DFT results

[r²SCAN] Mg1 O5 Si2 (space group P2/c, monoclinic): formation energy with respect to competing phases = 40 meV/atom
[r²SCAN] Ba3 Ir4 Zn4 (space group I-43m, cubic): formation energy with respect to competing phases = 36 meV/atom, density of states at the Fermi energy = 0.05 per eV per atom
[r²SCAN+rVV10] Bi1 O4 Sc1 (space group P2/c, monoclinic): formation energy with respect to competing phases = 89 meV/atom
[r²SCAN+U] Mg11 Mo12 O48 (space group C2/m, monoclinic): formation energy with respect to competing phases = 60 meV/atom